{"compound": "Al(N(CH3)2)2Cl adsorbed on the Al/Sc-terminated Al3Sc(111) surface", "method": "rev-vdW-DF2", "minimum Al(ads)-Al(surf) bond distance [angstrom]": 2.72, "closest Al(ads)–Sc(surf) contact [angstrom]": 2.95, "closest N(ads)–Sc(surf) contact [angstrom]": 2.37, "closest N(ads)–Al(surf) contact [angstrom]": 2.09, "longest Al-N bond length in the adsorbate [angstrom]": 1.94, "length of the C–N bond in the adsorbed state [angstrom]": 1.48}